{"compound": "oxygen migration along a Σ5 [001](310) symmetric tilt grain boundary of bcc-Mo", "method": "RPBE", "remark": "the same calculation in r2SCAN missed its lab check; the path in the bulk is nearly flat, and its top is unsure", "activation energy in the easiest direction minus the bulk's [eV]": 0.61}